Computed values

formula, symmetry, system, theory, remark, net magnetic moment μ [μB/atom], measured
MnCoNi2, Pmmm, -0.8% biaxial strain in the (001) plane, PW91, not the ground state, 1.4, -
A15 vanadium-gallium, -, -, DFT (PBEsol), -, 0.0, -
Cu1 Gd1 Sn1, P63mc, +1% strain applied along the [1-100] axis, DFT (PBEsol), -, 2.4, -
double perovskite strontium copper tungstate, -, +3% strain applied along the [100] axis, AM05, -, 0.0, -
Co8 Mo1 Nb2 Ta1, R3m, biaxially strained by +2% in the (0001) plane, DFT (PBE), -, 0.2, -
S4 Sn1 V1, Cmmm, at 1.5 gigapascals, r2SCAN meta-GGA, -, 0.2, -
V2STe2, P-6m2, spins alternating (11-20) planes, optB86b-vdW, -, 0.0, -
Cs1 Fe1 O4 Zr1, Imm2, -, r2SCAN meta-GGA, -, 0.0, -
Zr3VN4, Pm-3m, +1% biaxial strain in the (001) plane, PW91, -, 0.0, -
Mn1 Ni1 O8 W2, C2/m, -, r2SCAN meta-GGA, -, 0.6, -
CaCu5-type YCo5, -, biaxially strained by -1.5% in the (10-10) plane, DFT (PBE), -, 1.2, "unstrained YCo5 (CaCu5 type, P6/mmm): saturation moment per atom = 1.39 μB (4.2 K)"
Mo1 Re1 Te4, P-6m2, -, PBE+D3(BJ), -, 0.1, -
LuCrO3 (lutetium chromite), R-3c, -, DFT (PBE), -, 0.0, -
MnS2 (manganese disulfide), Pa-3, in the MnSe2 lattice, DFT (PBEsol), -, 0.9, -
Ni1 Pd1, P-6m2, -, SCAN, -, 0.6, -
Co1 Ti1, Pm-3m, -, LAK, doubtful, 0.5, -
B2 CoFe, Pm-3m, -, DFT (PBE), -, 2.3, saturation moment per atom = 2.4 μB (nearly complete atomic order)
Ce1 Zn5, P6/mmm, biaxially strained by +2.4% in the (11-20) plane, r2SCAN meta-GGA, -, 0.2, -
Pt4GeV, P-6m2, +1.2% biaxial strain in the (0001) plane, DFT-LDA, -, 0.2, -
Fe2 Mn1 Ni9, P4/mmm, biaxially strained by +1.6% in the (001) plane, DFT (PBEsol), -, 1.2, -
Fe1 O6 Sr2 Ti1, Fm-3m, +3% strain applied along the [110] axis, SCAN, "doubtful: the run may have ended in a false, metastable or unconverged electronic or spin state", 0.3, -
TiOHCl, Pmm2, -1.6% biaxial strain in the (001) plane, DFT (PBEsol), -, 0.2, -
Cr1 Ni1 Se2, P-3m1, at 5 gigapascals, DFT (PBE), -, 0.6, -
Gd2O2Se (gadolinium oxyselenide), P-3m1, -3.6% strain applied along the [0001] axis, DFT (PBE), -, 2.8, -
Eu1 S2 Zn1, R-3m, -, DFT (PBE), -, 1.7, -
siderite (FeCO3), R-3c, spins alternating (10-10) planes, HSE03, -, 0.0, -
Cr2 Se1 Te1, Amm2, -, RPBE, -, 0.0, -
FeO, Fm-3m, -, RPBE, -, 2.0, -
Cd1 Co2 O3, P3m1, -, revPBE, not the ground state, 1.0, -
Co1 Ni1 Ru1, P3m1, -, DFT (PBE), -, 0.6, -
Cs1 F6 Mn1 Ti1, Imma, -, r2SCAN meta-GGA, -, 0.4, -
Co1 Mn1 Ni1 Pt1, Pmmm, "ε_biax = +3% in the (001) plane, all other strains zero", DFT (PBE), -, 1.4, -